First-principles data

Compound, System, Theory, Remark, ΔE_rxn per additional molecule for a coverage change from 2.43 to 3.04 nm⁻² (exothermic if negative) [eV], ΔE_rxn per additional molecule for a coverage change from 3.04 to 4.06 nm⁻² (exothermic if negative) [eV]
unmodified GaN (10-10) surface, "ordered monolayer of the carboxylic acid C12H24O3 (R-COOH → RCOO* + H*, R = 11-hydroxyundecyl, H* on a surface anion)", BEEF-vdW on rev-vdW-DF2 geometries, "not checked against measurements; a small difference, which magnifies errors", -4.6, -2.3